DFT results

With DFT (LDA), we obtain for hexagonal WSi₂ (#180) (+1.6% uniaxial strain along [11-20]) a lowest optical-branch frequency at the BZ center (negative for an imaginary mode) of 152.8 1/cm.
With DFT-r2SCAN, we obtain for Y2AgSn (P4/mmm) a lowest optical-branch frequency at the BZ center (negative for an imaginary mode) of 38.71 1/cm.